V4AgGaC2 (P-6m2), (11-20) surface, 4.3 Å film by DFT (r2SCAN) -> work function Φ 4.03 eV
Sc5SbSe5, slab model of the (100) surface, thickness ≈ 12 Å, indices referred to the ordered cell, In substituted for the outermost Sc by DFT (PBEsol) (remark: doubtful) -> work function Φ 5.19 eV
ordered Ta1.5Nb0.5CN(11-20) surface (P-6m2), slab thickness = 4.5 Å by r2SCAN+SOC -> work function Φ 4.17 eV
PdNi4 (I4/mmm), (100) surface, 8.9 Å film by DFT (r2SCAN) -> work function Φ 4.37 eV
NbTa2(10-10) surface (P-3m1), slab thickness = 16.1 Å by DFT (PBEsol) -> work function Φ 3.95 eV
UIr3 (Pm-3m), (111) surface, 9.2 Å film by MVS -> work function Φ 4.09 eV
HfZrCSi (P4/mmm), (110) surface, 10.0 Å film by MS-B86bl -> work function Φ 4.35 eV
Zn6AgPd2(10-10) surface (P-62m), slab thickness = 19.2 Å by r2SCAN+SOC -> work function Φ 4.65 eV
Ca3Au2AgIn3 (P-62m), (10-10) surface, 6.8 Å film by hybrid DFT (HSE06) -> work function Φ 3.01 eV
Al4Ni3Ru2Ti(110) surface (P4mm), slab thickness = 6.3 Å by hybrid DFT (HSE06) -> work function Φ 4.63 eV
Co5Pt4Ni4 (I4/m), (110) surface, 13.0 Å film by DFT (PBEsol) -> work function Φ 4.70 eV
PtTa(001) surface (Cmcm), slab thickness = 13.4 Å by DFT (r2SCAN) -> work function Φ 5.00 eV
ZnYMg(10-10) surface (P-62m), slab thickness = 12.9 Å by vdW-DF3-opt2 -> work function Φ 3.35 eV
PdRuLaSi2(100) surface (I-4m2), slab thickness = 8.2 Å by vdW-DF2 -> work function Φ 3.79 eV
CrWB(100) surface (Immm), slab thickness = 7.6 Å by HISS -> work function Φ 4.35 eV
InAgIrMg(110) surface (F-43m), slab thickness = 6.8 Å by DFT-LDA -> work function Φ 4.63 eV
CoRu5(10-10) surface (R32), slab thickness = 8.0 Å by DFT (PBEsol) -> work function Φ 4.56 eV
AlPt2MgCa(100) surface (I-4m2), slab thickness = 10.2 Å by rev-vdW-DF2 -> work function Φ 3.89 eV
Bi3InTe4(100) surface (I4/mmm), slab thickness = 16.0 Å by BEEF-vdW -> work function Φ 4.09 eV
AgAu4Ni(110) surface (P4/mmm), slab thickness = 8.1 Å by HSEsol -> work function Φ 4.96 eV
Pb2CGe (R3m), (11-20) surface, 6.1 Å film by PBEsol+D3(BJ) -> work function Φ 3.36 eV
Ca2PdCuAl4 (Amm2), (010) surface, 8.3 Å film by hybrid DFT (HSE06) -> work function Φ 3.85 eV
PdCoCaGe2(100) surface (I-4m2), slab thickness = 6.1 Å by TASK (remark: doubtful) -> work function Φ 3.50 eV
Au4BaAs2(100) surface (C2/m), slab thickness = 8.0 Å by DFT (PBEsol) -> work function Φ 4.42 eV